According to DFT-r2SCAN, MoScSi in Pnma, no. 62 has a λ_ep⟨(ħω)²⟩ in r²SCAN, including any correction for spin–orbit coupling of 189 meV² and an ω_log (r2SCAN, with any SOC correction) of 25.6 meV.

At the Eliashberg theory (on r2SCAN's linear response, with PBEsol's spin-orbit correction) level, SnP3 in R-3m, no. 166 shows a λ_ep⟨(ħω)²⟩ in r²SCAN, including any correction for spin–orbit coupling of 225 meV² and an ω_log (r2SCAN, with any SOC correction) of 17.7 meV.

According to DFT-r2SCAN, Ti5Ge3 in P6_3/mcm, no. 193 has a λ_ep⟨(ħω)²⟩ in r²SCAN, including any correction for spin–orbit coupling of 164 meV² and an Allen–Dynes logarithmic average frequency of 21.6 meV.

According to DFT-r2SCAN, Sc3S4 in I4/mmm, no. 139 has a λ_ep⟨(ħω)²⟩ in r²SCAN, including any correction for spin–orbit coupling of 218 meV² and an Allen–Dynes logarithmic average frequency of 26.7 meV.

According to DFT-r2SCAN, TiZrC2 in R-3m, no. 166 has a λ_ep⟨(ħω)²⟩ in r²SCAN, including any correction for spin–orbit coupling of 596 meV² and an ω_log (r2SCAN, with any SOC correction) of 43.0 meV.

According to Eliashberg theory (on r2SCAN's linear response, with PBEsol's spin-orbit correction), Pb3Zr5O in P6_3/mcm, no. 193 has a λ_ep⟨(ħω)²⟩ in r²SCAN, including any correction for spin–orbit coupling of 411 meV² and an ω_log (r2SCAN, with any SOC correction) of 15.5 meV.

At the DFT-r2SCAN level, Al3RuSc4 in P4/mmm, no. 123 shows a λ_ep⟨(ħω)²⟩ in r²SCAN, including any correction for spin–orbit coupling of 113 meV² and an ω_log (r2SCAN, with any SOC correction) of 21.9 meV.

According to Eliashberg theory (on r2SCAN's linear response, with PBEsol's spin-orbit correction), Al2Au2Sr in P4/nmm, no. 129 has a λ_ep⟨(ħω)²⟩ in r²SCAN, including any correction for spin–orbit coupling of 140 meV² and an ω_log (r2SCAN, with any SOC correction) of 9.1 meV.

According to DFT-r2SCAN, NbNiAs2 in Pnma has a λ_ep⟨(ħω)²⟩ in r²SCAN, including any correction for spin–orbit coupling of 144 meV², an ω_log (r2SCAN, with any SOC correction) of 18.9 meV and a B_c(0 K) of 0 mT.

According to DFT-r2SCAN, Sc5As4S in Immm, no. 71 has a λ_ep⟨(ħω)²⟩ in r²SCAN, including any correction for spin–orbit coupling of 118 meV² and an ω_log (r2SCAN, with any SOC correction) of 24.9 meV.

According to DFT-r2SCAN, Ti8C3N4 in C2/m, no. 12 has a λ_ep⟨(ħω)²⟩ in r²SCAN, including any correction for spin–orbit coupling of 722 meV² and an ω_log (r2SCAN, with any SOC correction) of 40.9 meV.

At the DFT-r2SCAN level, Mn5Si3-type Y5Si3 shows a λ_ep⟨(ħω)²⟩ in r²SCAN, including any correction for spin–orbit coupling of 106 meV² and an Allen–Dynes logarithmic average frequency of 13.3 meV.

According to Eliashberg theory (on r2SCAN's linear response, with PBEsol's spin-orbit correction), Y5PbTe4 in I4/m, no. 87 has a λ_ep⟨(ħω)²⟩ in r²SCAN, including any correction for spin–orbit coupling of 72 meV² and an ω_log (r2SCAN, with any SOC correction) of 11.0 meV.

At the Eliashberg theory (on r2SCAN's linear response, with PBEsol's spin-orbit correction) level, BiPd5As in P4/mmm, no. 123 shows a λ_ep⟨(ħω)²⟩ in r²SCAN, including any correction for spin–orbit coupling of 90 meV² and an Allen–Dynes logarithmic average frequency of 8.3 meV.

According to DFT-r2SCAN, Sc3As2S in Immm, no. 71 has a λ_ep⟨(ħω)²⟩ in r²SCAN, including any correction for spin–orbit coupling of 155 meV² and an ω_log (r2SCAN, with any SOC correction) of 24.7 meV.

According to Eliashberg theory (on r2SCAN's linear response, with PBEsol's spin-orbit correction), Rh4GeSb3 in Pm, no. 6 has a λ_ep⟨(ħω)²⟩ in r²SCAN, including any correction for spin–orbit coupling of 115 meV² and an ω_log (r2SCAN, with any SOC correction) of 13.2 meV.